First-principles data

Formula; Space group; System; Functional; Nearest S–Ru separation [Å]; Shortest distance from S to any Ru site of the undistorted host lattice [Å]
Ru; P63/mmc; interstitial S, most stable site, S next to 6 Ru; DFT (r2SCAN); 2.13; 1.89